Formula, Case, Theory, Remark, "Magnitude of the imaginary frequency at the saddle point, across [11-1] [THz]"
W vacancy at the Si-terminated C11b WSi2(112) surface, most stable rearrangement of the surface atoms found with 1×1 periodicity, r²SCAN, not checked against measurements; its lowest form is Si vacancy plus W vacancy plus Si adatom; a lower path may exist; may depend on the cell's size; this form of the face wouldn't be stable in equilibrium, 2.2